* EuPt4B (P6/mmm, No. 191): time-dependent LDA main peak position of the TDDFT energy-loss function 32.0 eV
* Sr2GaSnN (P21/m, No. 11): time-dependent LDA main peak position of the TDDFT energy-loss function 12.4 eV
* titanium trihydride (Fm-3m, No. 225): time-dependent r2SCAN main peak position of the TDDFT energy-loss function 22.2 eV
* Os2Pt (P-3m1, No. 164): time-dependent r2SCAN main peak position of the TDDFT energy-loss function 32.8 eV
* lithium telluride (Pnma, No. 62): time-dependent r2SCAN main peak position of the TDDFT energy-loss function 14.1 eV
* Al3BS6 (C2, No. 5): time-dependent LDA main peak position of the TDDFT energy-loss function 19.5 eV
* NbRu3B (Pm-3m): time-dependent LDA main peak position of the TDDFT energy-loss function 25.9 eV
* KLaS4 (P4/nbm): time-dependent LDA main peak position of the TDDFT energy-loss function 21.4 eV
* W2ReOs4SiB2 (P4/mbm, No. 127): time-dependent r2SCAN main peak position of the TDDFT energy-loss function 28.3 eV
* RbAlS2 (C2/c, No. 15): time-dependent LDA main peak position of the TDDFT energy-loss function 18.5 eV
* orthorhombic PtSi (Pnma): time-dependent LDA main peak position of the TDDFT energy-loss function 22.6 eV
* LiAl4B3 (P-3m1, No. 164): time-dependent r2SCAN main peak position of the TDDFT energy-loss function 17.1 eV
* MgOsB4 (Cmmm, No. 65): time-dependent LDA main peak position of the TDDFT energy-loss function 22.5 eV
* CoU2S5 (C2/c): time-dependent r2SCAN main peak position of the TDDFT energy-loss function 20.8 eV
* RbBiS2 (R-3m, No. 166): time-dependent LDA main peak position of the TDDFT energy-loss function 17.8 eV
* AcS3 (P63/m): time-dependent LDA main peak position of the TDDFT energy-loss function 20.1 eV
* Ta6IrSi (Pm-3): time-dependent LDA main peak position of the TDDFT energy-loss function 22.6 eV
* Li2BaSiS4 (I-42m, No. 121): time-dependent LDA main peak position of the TDDFT energy-loss function 20.0 eV
* RbAlS8 (I-4, No. 82): time-dependent LDA main peak position of the TDDFT energy-loss function 19.1 eV
* AlAsO4 (P2/c): time-dependent r2SCAN main peak position of the TDDFT energy-loss function 27.7 eV
* Li2NpS3 (Cmmm): time-dependent LDA main peak position of the TDDFT energy-loss function 17.2 eV
* Heusler Ru2NbAl: time-dependent r2SCAN main peak position of the TDDFT energy-loss function 24.2 eV
* V2MoRh9 (R3m, No. 160): time-dependent LDA main peak position of the TDDFT energy-loss function 29.6 eV
* BaOsCl6 (R-3m, No. 166): time-dependent LDA main peak position of the TDDFT energy-loss function 23.7 eV
* GdP5 (P21/m, No. 11): time-dependent LDA main peak position of the TDDFT energy-loss function 17.9 eV
* LiPCl6 (R-3): time-dependent LDA main peak position of the TDDFT energy-loss function 22.9 eV
* IrBe2B2 (P4/nmm, No. 129): time-dependent LDA main peak position of the TDDFT energy-loss function 23.2 eV
* Os2AlSi (Fm-3m, No. 225): time-dependent r2SCAN main peak position of the TDDFT energy-loss function 25.3 eV
* hexagonal rhenium diboride (P63/mmc, No. 194): time-dependent LDA main peak position of the TDDFT energy-loss function 27.7 eV
* antiperovskite lithium oxychloride: time-dependent r2SCAN main peak position of the TDDFT energy-loss function 21.5 eV
* ordered Hf0.2Ti0.8N (R-3m, No. 166): time-dependent LDA main peak position of the TDDFT energy-loss function 24.1 eV
* MoRu2B2 (Cmmm): time-dependent LDA main peak position of the TDDFT energy-loss function 27.8 eV